Simulation summary

AM05 run on Pd3Ni2MnGe3 in Amm2 finished: formation energy = -0.35 eV per atom
rev-vdW-DF2 run on Ge2PBr in Pmn21 finished: formation energy = -0.29 eV per atom
MACE-MPA-0 (machine-learned potential) run on 1T-TaS2, free-standing 2D crystal, thickness 1 layer (remark: doubtful: it includes the strain energy of another functional's geometry) finished: formation energy = -1.03 eV per atom
DFT-PBEsol run on AlGaPSb in R3m finished: formation energy = -0.25 eV per atom
r²SCAN+rVV10 run on PdPtSi2 in Pmn21 (remark: doubtful: it includes the strain energy of another functional's geometry) finished: formation energy = -0.62 eV per atom
DFT-PBEsol run on HfSi2N4 in R3m (remark: doubtful) finished: formation energy = -1.13 eV per atom
DFT-PBEsol run on In3PAs2 in Imm2 (remark: doubtful: it includes the strain energy of another functional's geometry) finished: formation energy = -0.19 eV per atom
r²SCAN+rVV10+SOC run on Pt2Ti2GeSi in R3m (remark: doubtful: it includes the strain energy of another functional's geometry) finished: formation energy = -1.00 eV per atom
PET-OMAD-S (machine-learned potential) run on ordered Si0.5Sn0.125Ge0.375 in Pm-3m finished: formation energy = 0.28 eV per atom
MACE-MPA-0+D3(BJ) (machine-learned potential) run on monoclinic GaTe, free-standing 2D crystal, thickness 1 layer finished: formation energy = -0.24 eV per atom
DFT-PBEsol run on Sn2S3Te in R-3m finished: formation energy = -0.33 eV per atom
WC run on Cd2Cs2I5Br in I4/mmm (remark: doubtful: it includes the strain energy of another functional's geometry) finished: formation energy = -1.15 eV per atom
PBE+D4 run on Sb2SeTe2 in R3m finished: formation energy = -0.18 eV per atom
DFT (LDA) run on C11b AlCr2 (remark: doubtful: it includes the strain energy of another functional's geometry) finished: formation energy = -0.10 eV per atom [experiment: formation enthalpy = -32.7 kJ/mol (C11)]
PET-MAD-S 1.6 (machine-learned potential) run on Si7Ge4Sn3 in Cm finished: formation energy = 0.08 eV per atom
DFT (LDA) run on NiCoTiSi2 in I-4m2 (remark: doubtful: it includes the strain energy of another functional's geometry) finished: formation energy = -0.65 eV per atom
DFT-PBEsol run on In2Al2AsSb3 in Amm2 finished: formation energy = -0.12 eV per atom
MS2 run on W2MoSe3Te3 in Cm (remark: doubtful: it includes the strain energy of another functional's geometry) finished: formation energy = -0.37 eV per atom
WC run on PbSb2O6-type SrSb2O6 finished: formation energy = -1.91 eV per atom
PBE+D4 run on Ga6Te3SeS2, free-standing 2D crystal (remark: doubtful: it includes the strain energy of another functional's geometry) finished: formation energy = -0.36 eV per atom
SCAN run on MgZn2CdO4 in Pm finished: formation energy = -1.81 eV per atom
DFT-PBE run on InGa2Al2As4P in Cm finished: formation energy = -0.39 eV per atom
DFT-PBEsol run on MoTiN2 in P-6m2 finished: formation energy = -1.25 eV per atom
DFT-PBE run on NiCoGe2 in Pmc21 finished: formation energy = -0.28 eV per atom
PBE+D3 run on Al3SrLiP4 in P-43m finished: formation energy = -0.65 eV per atom
DFT (LDA) run on SiO2 in C2221 finished: formation energy = -3.14 eV per atom [experiment: SiO2 (cristobalite): formation enthalpy = -909.5 kJ/mol, or -3.142 eV/atom (298 K)]
PBE+D3(BJ) run on Pt2HfS5Te in Cm finished: formation energy = -0.71 eV per atom
PET-OMat-S (machine-learned potential) run on Zr3N4 in I-43d finished: formation energy = -1.47 eV per atom
SevenNet-0 (machine-learned potential) run on KCs3P2O6F2 in Pmn21 finished: formation energy = -2.43 eV per atom
DFT (LDA) run on Zn2PI in R3m (remark: doubtful: it includes the strain energy of another functional's geometry) finished: formation energy = -0.37 eV per atom
MACE-MPA-0 (machine-learned potential) run on VTaC in P3m1 finished: formation energy = -0.56 eV per atom
SevenNet-l3i5 (machine-learned potential) run on Sr2ZrTiO6 in Fm-3m finished: formation energy = -3.17 eV per atom